r²SCAN+rVV10 run on Cd4 Hg1 Se5 [P3m1] finished: mean Bader basin volume (Hg) = 27.0 Å³, mean Bader basin volume (Cd) = 22.2 Å³, mean Bader basin volume (Se) = 33.9 Å³
r²SCAN run on Al5 Ir6 Mn1 [Cmmm] finished: mean Bader basin volume (Mn) = 9.1 Å³, mean Bader basin volume (Ir) = 22.0 Å³, mean Bader basin volume (Al) = 4.2 Å³
r²SCAN run on Sc3Pd2Ga3 [P-62m] finished: mean Bader basin volume (Sc) = 11.1 Å³, mean Bader basin volume (Pd) = 22.8 Å³, mean Bader basin volume (Ga) = 21.9 Å³
r²SCAN run on Au1 Sc3 Zn8 [R3m] finished: mean Bader basin volume (Sc) = 12.0 Å³, mean Bader basin volume (Au) = 24.3 Å³, mean Bader basin volume (Zn) = 16.5 Å³
r²SCAN run on Y2CuO4 [Cmce] finished: mean Bader basin volume (Y) = 12.2 Å³, mean Bader basin volume (Cu) = 11.8 Å³, mean Bader basin volume (O) = 12.8 Å³
r²SCAN+rVV10 run on Cd2 Cl7 Tl3 [Pbam] finished: mean Bader basin volume (Tl) = 29.6 Å³, mean Bader basin volume (Cd) = 17.9 Å³, mean Bader basin volume (Cl) = 29.9 Å³
r²SCAN run on Hf4MoIn3 [P4/mmm] finished: mean Bader basin volume (Hf) = 17.6 Å³, mean Bader basin volume (Mo) = 21.3 Å³, mean Bader basin volume (In) = 25.2 Å³
r²SCAN run on La3 Pd4 Zn4 [C2/m] finished: mean Bader basin volume (La) = 22.7 Å³, mean Bader basin volume (Pd) = 24.2 Å³, mean Bader basin volume (Zn) = 17.2 Å³
r²SCAN+rVV10 run on As2 Mg1 Se4 [R-3m] finished: mean Bader basin volume (Mg) = 6.0 Å³, mean Bader basin volume (As) = 17.5 Å³, mean Bader basin volume (Se) = 29.2 Å³
r²SCAN run on Ir2 N1 Ta4 [Fd-3m] finished: mean Bader basin volume (Ta) = 13.2 Å³, mean Bader basin volume (Ir) = 20.9 Å³, mean Bader basin volume (N) = 10.4 Å³
r²SCAN+rVV10 run on Cl4 Cs1 Ge1 Rb1 [I4mm] finished: mean Bader basin volume (Cs) = 38.4 Å³, mean Bader basin volume (Rb) = 29.3 Å³, mean Bader basin volume (Ge) = 15.5 Å³, mean Bader basin volume (Cl) = 33.4 Å³
r²SCAN+rVV10 run on Ba1 Bi2 Cu1 Pt1 [P21/m] finished: mean Bader basin volume (Ba) = 26.8 Å³, mean Bader basin volume (Pt) = 27.0 Å³, mean Bader basin volume (Cu) = 17.9 Å³, mean Bader basin volume (Bi) = 28.1 Å³
r²SCAN+rVV10 run on Br1 La1 Po1 [Pnma] finished: mean Bader basin volume (La) = 22.7 Å³, mean Bader basin volume (Po) = 42.5 Å³, mean Bader basin volume (Br) = 29.3 Å³
r²SCAN run on Ca1 Cu3 F12 Rb2 [C2/m] finished: mean Bader basin volume (Rb) = 28.6 Å³, mean Bader basin volume (Ca) = 11.9 Å³, mean Bader basin volume (Cu) = 7.3 Å³, mean Bader basin volume (F) = 14.7 Å³
r²SCAN run on Al3 Au2 La1 [P6/mmm] finished: mean Bader basin volume (La) = 22.2 Å³, mean Bader basin volume (Au) = 28.4 Å³, mean Bader basin volume (Al) = 13.0 Å³
r²SCAN+U run on Bi1 Co1 Li4 O6 [C2] finished: mean Bader basin volume (Li) = 3.0 Å³, mean Bader basin volume (Bi) = 12.2 Å³, mean Bader basin volume (Co) = 7.2 Å³, mean Bader basin volume (O) = 13.5 Å³
r²SCAN run on BaPdPu2S4 [Cmcm] finished: mean Bader basin volume (Ba) = 26.2 Å³, mean Bader basin volume (Pd) = 19.6 Å³, mean Bader basin volume (Pu) = 20.4 Å³, mean Bader basin volume (S) = 26.8 Å³
r²SCAN run on Fe11 Si1 Y1 [C2/m] finished: mean Bader basin volume (Y) = 14.2 Å³, mean Bader basin volume (Fe) = 12.9 Å³, mean Bader basin volume (Si) = 14.8 Å³
r²SCAN+rVV10 run on C16H15N3O6 [P1] finished: mean Bader basin volume (C) = 8.6 Å³, mean Bader basin volume (H) = 4.9 Å³, mean Bader basin volume (O) = 15.9 Å³, mean Bader basin volume (N) = 10.3 Å³
r²SCAN+U run on Ni1 O6 Pb2 Te1 [Fm-3m] finished: mean Bader basin volume (Pb) = 19.1 Å³, mean Bader basin volume (Ni) = 8.4 Å³, mean Bader basin volume (Te) = 8.1 Å³, mean Bader basin volume (O) = 12.0 Å³
r²SCAN run on LaGa3Ge [Cmcm] finished: mean Bader basin volume (La) = 23.6 Å³, mean Bader basin volume (Ga) = 19.2 Å³, mean Bader basin volume (Ge) = 23.7 Å³
r²SCAN run on GeP4 [P21/c] finished: mean Bader basin volume (Ge) = 17.9 Å³, mean Bader basin volume (P) = 20.2 Å³
r²SCAN+rVV10 run on C12H12ErNaO12 [C2221] finished: mean Bader basin volume (Na) = 8.6 Å³, mean Bader basin volume (Er) = 12.0 Å³, mean Bader basin volume (H) = 4.0 Å³, mean Bader basin volume (C) = 8.3 Å³, mean Bader basin volume (O) = 16.3 Å³
r²SCAN run on Mn5Al8 [I-43m] finished: mean Bader basin volume (Mn) = 15.8 Å³, mean Bader basin volume (Al) = 13.2 Å³